1. Ga3NbZr4 (I4/mmm): MS1 density of states within about 0.2 eV of the Fermi level 0.378 states/eV per atom
2. Pd2S3 (R-3): PBEsol density of states within about 0.2 eV of the Fermi level 0.416 states/eV per atom
3. Fe4MnTi (F-43m): WC density of states within about 0.2 eV of the Fermi level 0.791 states/eV per atom, spin polarisation near the Fermi level 23.83 %, largest spin moment on one atom 3.257 μB
4. CrSb2Ti6 (Amm2), +2% strain along the [001] axis, no transverse cell relaxation: PBEsol density of states within about 0.2 eV of the Fermi level 1.107 states/eV per atom, energy relative to the unstrained cell 3.250 meV/atom, uniaxial stress, positive in tension 3.197 GPa
5. IrOSr6 (P-31m), +1.6% strain along the [0001] axis, no transverse cell relaxation: LDA+SOC density of states within about 0.2 eV of the Fermi level 0.664 states/eV per atom, energy relative to the unstrained cell 1.894 meV/atom, uniaxial stress, positive in tension 1.021 GPa
6. Ta2WMo6 (C2/m), +2% uniaxial strain along [001], other dimensions held: r2SCAN density of states within about 0.2 eV of the Fermi level 0.463 states/eV per atom, energy relative to the unstrained cell 8.284 meV/atom, uniaxial stress, positive in tension 8.074 GPa
7. Cs3In3P2 (R-3m): PBEsol (remark: doubtful: the average over energy may be far from the value at the Fermi level itself, and can even change the other way) density of states within about 0.2 eV of the Fermi level 1.105 states/eV per atom
8. CoIrY2 (P4/mmm): PBEsol density of states within about 0.2 eV of the Fermi level 0.435 states/eV per atom, mean Fermi velocity 5.412 10⁵ m/s, spin polarisation near the Fermi level 8.26 %, largest spin moment on one atom 0.742 μB, magnetocrystalline anisotropy (positive for an easy axis) -0.111 meV/atom, magnetocrystalline anisotropy per volume (positive for an easy axis) -0.946 MJ/m³
9. AlNiRu2 (Fm-3m), (001) plane strained biaxially by +1%: LDA density of states within about 0.2 eV of the Fermi level 1.157 states/eV per atom, mean Fermi velocity 2.719 10⁵ m/s
10. Ag2AlCu2 (Imm2), uniaxial strain ∥ [100]: -3%: LDA density of states within about 0.2 eV of the Fermi level 0.266 states/eV per atom
11. CrMoPt2Ti4 (P4/mmm): AM05 density of states within about 0.2 eV of the Fermi level 0.728 states/eV per atom
12. Ta4Rh (I4/m), +3% biaxial strain in the (001) plane, other dimensions held: PBEsol density of states within about 0.2 eV of the Fermi level 0.787 states/eV per atom, energy relative to the unstrained cell 43.64 meV/atom, mean in-plane stress, positive in tension 13.09 GPa